| Crystal | Space group | System | Method | Remark | Result |
|---|---|---|---|---|---|
| Cs$_{2}$LiNF$_{6}$ | #225 | - | r2SCAN | - | calculated min. direct gap 3.269 eV |
| BaTa2As2O11 | R-3m | +1.5% shear strain between [1-100] and [11-20] | HSE06 | - | calculated min. direct gap 4.301 eV |
| Cu$_{2}$TlIn$_{5}$P$_{4}$S$_{4}$ | #121 | - | r2SCAN-L | doubtful: the gap is so narrow that the bands may be crossed or inverted | calculated min. direct gap 0.022 eV |
| Pb$_{5}$ZnSTe$_{5}$ | #156 | - | PBEsol | - | calculated min. direct gap 0.928 eV |
| C4H4O2 | P21 | +2% biaxial strain in the (001) plane | HSE06+D3 | - | calculated min. direct gap 5.044 eV; strain energy E$_{s}$ 0.025 meV per atom; direction-averaged in-plane stress σ$_{ip}$ (positive for tension) 0.288 GPa |
| SbGaO$_{3}$ | #62 | - | HSE06 | - | calculated min. direct gap 3.339 eV; median energy of optical transitions 7.377 eV |
| KRhSe$_{2}$ | #166 | ε_[0001] = +2%, uniaxial | MVS | - | calculated min. direct gap 1.290 eV |
| C$_{8}$H$_{8}$N$_{2}$O$_{2}$ | #15 | external pressure of 1.5 GPa | HSE06+D3(BJ) | - | calculated min. direct gap 3.638 eV; m$_{h}$* (harmonic average over directions) 3.111 mₑ |